formula  space group  functional  mean distance from the Al site to its 6 nearest neighbours [Å]
CaAlCl5  C2/c  r2SCAN  2.330
V2AlO6  C2/m  r2SCAN  1.918